Simulation summary

A defect pair of an As atom occupying a Si lattice site and F in an interstitial position (As_Si–Fᵢ) in quartz (silicon(IV) oxide) (P3₂21) (charge 0, atom: F with 1 As at 1.77 Å, part of the defect) was studied in HSE06 ΔSCF on r²SCAN geometries (remark: such values missed their lab check, which had only other elements), where its F 1s BE shift referenced to the fluorine-on-oxygen defect with charge +1 equals -5.39 eV. Cleavage through a sheet of N on Si sites in the (111) plane of Si (elemental silicon) (Fd3̄m) (1.95 N per nm² or 1 per 4 primitive cells of the plane, neutral cell, cut between atomic planes 2.36 Å apart) was studied in r2SCAN, where its largest local moment μ_max for a cleavage gap opened by 0.25 Å without relaxation equals 0.15 μB, its largest local moment μ_max for a cleavage gap opened by 0.45 Å without relaxation equals 0.11 μB, its largest local moment μ_max for a cleavage gap opened by 0.49 Å without relaxation equals 0.10 μB, its largest local moment μ_max for a cleavage gap opened by 0.9 Å without relaxation equals 0.14 μB, its largest local moment μ_max for a cleavage gap opened by 1.4 Å without relaxation equals 0.24 μB and its largest local moment μ_max for a cleavage gap opened by 2.2 Å without relaxation equals 0.26 μB. Within optB88-vdW//rev-vdW-DF2, CH₃CH₂CH₃ on Mo(110) (remark: the same calculation in rev-vdW-DF2 missed its lab check) is found to have a binding energy to the surface (negative if bound) of -0.44 eV and a formation energy referenced to gas-phase CH₄ and H₂ of 0.90 eV. Within harmonic transition-state theory on optB88-vdW//rev-vdW-DF2, the reaction cyclo[C(C(C)(CH2))CH(O)CC(C)CHCH]* → CH2C(C)CCHCHC(C)CCHO* on Ru(0001) (remark: the same calculation in rev-vdW-DF2 missed its lab check on barriers) is found to have a log₁₀ of the forward rate constant kf (s⁻¹) at 200 °C of 8.0, a log₁₀ of the forward rate constant kf (s⁻¹) at 300 °C of 9.0, a log₁₀ of the forward rate constant kf (s⁻¹) at 400 °C of 9.7 and a log10 kr (s⁻¹) for the reverse reaction at 300 °C of 3.3. gaseous Mg(OMe)2⁺ (doublet, cation of: dimethoxomagnesium) was studied in ωB97X-D3(BJ), where its Hirshfeld charge of the magnesium atom equals 0.99 e, its lowest Hirshfeld group charge among the methoxy ligands equals -0.33 e, its highest Hirshfeld charge on a methoxy ligand equals 0.34 e, its Mg Hirshfeld spin population equals 0.02, its lowest Hirshfeld spin population on any one OMe ligand equals 0.00 and its highest Hirshfeld spin population among the individual methoxo ligands equals 0.97. A surface Zn atom (bonded to 4 O; 1.7 Å below the adsorbate-free surface's top heavy atom) beside reacted ZnEt2 (split into C2H5Zn (on O) and C2H5 (on In)) on bare non-crystalline InGaZnO₄ (coverage 0.86 per nm²) was studied in HSE06 ΔSCF on r²SCAN+rVV10 geometries (remark: its lab check passed, but had no case like this; one small patch, and a learned potential made the glass; other products may be lower), where its EB(Zn 2p3/2) − EB(substrate Zn 2p3/2) equals 0.35 eV. InP (F-43m) (in shear on (110) along [001], other stresses relaxed) was studied in r2SCAN, where its lowest phonon frequency at 26.2% shear strain (small-supercell wavevectors, translational modes excluded, negative if imaginary) equals 1.36 THz. Within r²SCAN+rVV10//rev-vdW-DF2, W((CH3)3CN)2(N(CH3)2) adsorbed on W(110) (remark: the same calculation in rev-vdW-DF2 missed its lab check) is found to have a formation energy relative to W(s), CH₄(g), NH₃(g) and H₂(g) of 4.73 eV. An ordered monolayer of the carboxylic acid C13H26O2 (R-COOH → RCOO* + H*, R = dodecyl, H* on a surface anion) on bare m-HfO₂(1̄11) surface (4.58 molecules per nm², 2 per cell) was studied in BEEF-vdW on rev-vdW-DF2 geometries (remark: not checked against measurements), where its reaction energy per molecule relative to the uncoated surface and gas-phase molecules (negative = favorable) equals -2.21 eV. A free-standing 1.23 nm diameter [10-10] nanowire of TaN (tantalum(III) nitride) (P6̄m2) (56 atoms per repeat, as Ta28N28, 300 K, current along the wire) was studied in r2SCAN (remark: not checked against measurements; magnetic here, unlike the bulk, perhaps spuriously; very sensitive to the Fermi level; another spin state competes; the k-mesh may miscount a channel), where its ballistic conductance equals 1.28 G₀, its ballistic electrical conductance divided by cross-section area equals 0.0834 ×10¹⁵ S/m², its Sharvin conductance per unit area relative to the bulk value equals 2.33, its conductivity normalised by its bulk value at the same constant τ equals 0.709 and its percentage of ballistic conductance carried by majority-spin electrons equals 75 %. Within HSE06, N on O's site in monoclinic ZrO2 (P21/c) (charge 0, spin 1/2, on the O site with 3 Zr at a mean 2.09 Å, about C1 symmetry, nucleus: O with 4 Zr at 2.16 to 2.27 Å, 2.99 Å from the atom with the most spin, mean of 2 alike) (remark: this charge is never the stable one) is found to have an oxygen-17 hyperfine interaction tensor eigenvalue closest to zero of -2.14 MHz, a ¹⁷O HFC principal value Aii (second largest in magnitude) of -2.19 MHz, a ¹⁷O A-tensor eigenvalue of largest magnitude of -8.93 MHz and a core contribution to the ¹⁷O Fermi contact term of 1.60 MHz. A vacancy on C's site in 4H-SiC (P63mc) (4H polytype, quasi-cubic (k) C site, charge +2) was studied in r²SCAN + T-matrix (remark: not checked against measurements; the defect's scattering is probably a little low; a weak resonance can come from the cell's size; a lower structure may have been missed; this charge state may not be the stable one), where its frequency of resonant phonon scattering equals 5.1 THz. a free-standing (01-11) film of 6 cation layers cut from hexagonal (P-3m1) La2O3 (indexed on a 3.9 × 3.9 × 6.1 Å cell, 2×1 cell, with 5 HF taken up on each face per 55 Å² cell) was studied in LDA on r²SCAN+rVV10 geometries (remark: not checked against measurements; sensitive to the arrangement of H), where its size of the vacuum-level shift from one face to the other equals 0.00 eV. Within rev-vdW-DF2//r²SCAN+rVV10, the reaction O-H* + MoCl5 → O-MoCl4* + HCl at a full inhibitor layer of 3-hexyne (bound by hexyne + H* → C6H11*; 2.7 per nm²) on amorphous TiO2 with 4.1 OH per nm² (1.46 nm² cell) (remark: not checked against measurements; one patch of a glass that a learned potential made) is found to have an overall reaction energy, separated reactants to separated products of -0.82 eV. Within r²SCAN-D4//ωB97X-D3(BJ), the Ir(PF₃) + H⁺ + 2e⁻ channel in the electron ionization of gas-phase IrH(PF₃) (remark: not checked against measurements; includes a large, rough spin-orbit shift) is found to have a thermochemical reaction threshold ΔE(0 K) of 16.42 eV. The reaction HF(g) → F(surface) + 1/2 H2(g) on F-covered Al(110) at a coverage of 17.8 F atoms/nm², starting from the clean surface (0.90 nm² cell) was studied in r²SCAN+rVV10 (remark: this method missed its lab check; a rebuilt layer, which a real surface needn't reach), where its mean energy of reaction for building up this coverage from zero equals -2.05 eV. The N-S pair (interstitial N and S on Cu's site) in Cu (copper) (Fm3̄m) (108-site supercell) was studied in PBEsol on rescaled r²SCAN geometries (remark: not checked against measurements; only an order of magnitude, with no vibrational entropy), where its log₁₀ K_pair at 100 °C (dilute-limit equilibrium ratio of pair concentration to the product of isolated-solute concentrations, all per host atom) equals 2.7 and its log₁₀ K_pair at 400 °C (dilute-limit equilibrium ratio of pair concentration to the product of isolated-solute concentrations, all per host atom) equals 1.9. Ag on Re's site at the I2 stacking fault on (0001) in Re (rhenium) (P6₃/mmc) was studied in RPBE on r²SCAN geometries (remark: not checked against measurements), where its segregation energy at the site closest to the fault plane (negative = bound) equals 0.086 eV and its ΔE_seg (most favorable site near the fault, negative = segregation favored) equals 0.024 eV. An O atom (in ClMoO2; bonded to Mo, and to In of the surface; one of 2 alike) of the adsorbed product of the step MoO2Cl2 → MoO2Cl* + Cl* on clean (111) facet of bixbyite-structured In₂O₃ (coverage 0.56 per nm²) was studied in HSE06 ΔSCF on r²SCAN+rVV10 geometries (remark: its lab check passed, but had no case like this; the product may have lower forms), where its EB(O 1s) (adsorbate-free surface E_vac = 0, calibrated to one experimental line) equals 536.54 eV and its EB(O 1s) − EB(substrate O 1s) equals 1.63 eV. Interstitial H in HfZrO4 (P21) (an ordered alloy) was studied in HSE06 (remark: a lower state may be missing; the carriers may be the host's own; a further charge may be stable), where its q_max (stable charge states) equals 1 e and its lowest value of q among the stable charge states equals -1 e. the dissociation of gaseous SiH₃(OCH₂CF₃)⁻ into SiH₃ and OCH₂CF₃⁻ was studied in ωB97M-V//ωB97X-D3(BJ) (remark: not checked against measurements; the ion is at best metastable), where its dissociation energy (T = 0 K) equals 1.60 eV. The reaction SiH4(g) → SiH3* + H* (dissociative adsorption) at the two atoms of one dimer (bare Si and bare Si) on clean silicon (001) 2×1 surface with one tin atom in the nearest like top-layer site not bonded to the site (2.36 nm² cell) was studied in r²SCAN+rVV10 (remark: this method missed its lab check on barriers), where its activation energy with respect to the adsorbed reactant equals 0.24 eV, its ΔETS with reactants at infinite separation as reference equals -0.13 eV, its reverse activation energy equals 2.08 eV and its energetic span δE, max(Ej − Ei) with state j after state i equals 0.24 eV. Dissolved Ni in TiC (titanium(IV) carbide) (Fm3̄m) (rich limits set by the pure elements or spontaneous vacancies, ignoring other compounds) was studied in r2SCAN (remark: not checked against measurements), where its equilibrium activation energy for diffusion by the interstitial mechanism, relative to its most stable site (Ti-rich limit) equals 3.58 eV and its equilibrium activation energy for diffusion by the interstitial mechanism, relative to its most stable site (C-rich limit) equals 3.66 eV. An O atom (neighbours In at 2.08 Å (which has 6 O), In at 2.13 Å (5 O), In at 2.14 Å (6 O), In at 2.55 Å (6 O); 2.46 Å from the defect) at interstitial H (charge -1; as H on metal; nearest metals In at 1.9 Å, In at 2.0 Å, Ga at 2.8 Å, Ga at 3.0 Å and In at 3.3 Å) in amorphous InGaZnO_x (In/Ga/Zn molar ratio 2/2/1) was studied in r²SCAN ΔSCF (remark: not checked against measurements; a learned potential made the glass; usually not the lowest form at this charge; without the cell's charged background, about 0.2 eV higher per unit of positive charge), where its ΔEB(O 1s) with respect to the pristine-film O average equals -0.78 eV.